Calculated properties

With DFT (PBE), we obtain for Co3Ge2S2 [R-3m] a density of states within about 0.4 eV of the Fermi level of 0.553 states/eV per atom, a spin polarisation near the Fermi level of 11.04 % and a largest spin moment on one atom of 0.188 μB.